Computed values

| formula | symmetry | theory | energy relative to the P6/mmm order with 20% unlike pairs [meV/atom] |
|---|---|---|---|
| NpAlGa | P63/mmc | PET-OMat-S (machine-learned potential) | -4.588 |